At the DFT-PBEsol level, cleavage along a (100) plane doped with As at Fe sites in Fe (Im-3m) (3.22 As per nm² or 1 per 4 primitive cells of the plane, neutral cell, cut between atomic planes 1.39 Å apart) (remark: this method missed its lab check) shows a change in relaxed ideal work of fracture per As atom (energy at the new surface minus that in the bulk, negative if embrittling) of -1.80 eV and a relative shift of the relaxed separation work from the pure-crystal value of -15.0 %.